Calculated properties

Within DFT-PBEsol, monoclinic silver plumbite in C2/c is found to have a mean distance from Pb to its 4 nearest neighbours of 2.337 Å.
Within DFT (r2SCAN), monoclinic PbSiSn2 in C2/m is found to have a mean distance from Pb to its 4 nearest neighbours of 2.824 Å.
Within DFT (r2SCAN), monoclinic As3CuPb2 in Cc is found to have a mean distance from Pb to its 4 nearest neighbours of 2.758 Å.